Simulation summary

Task: estimate the WC result for P replacing Se (next to 1 Rh and 2 Sb) in a sheet of RhSbSe4 (1 of 24 replaced).
Answer: ionization energy 5.5 eV

Task: estimate the rev-vdW-DF2 result for a sheet of SnZrHf2S8 in Pm (2L).
Answer: ionization energy 6.6 eV